DFT results

compound	space group	theory	result
Si: the Si(001) surface with 1 C and 2 O added, structure 7afa3c	-	PBEsol	relative energy (starting structure = 0) -1.75 eV
Li11Rh7Pd4Ga22	C2/m, no. 12	r²SCAN	enthalpy of formation -0.56 eV per atom